Calculated properties

Within HSE, SnFe2CsCl8 [C2/m] is found to have a magnitude of the largest Fe magnetic moment within atomic spheres of 3.95 μ_B and a magnitude of the largest Cl magnetic moment within atomic spheres of 0.18 μ_B.
Within r2SCAN+rVV10, YCsTe4 [P4/nbm] is found to have a CBM effective mass of 0.61 m₀.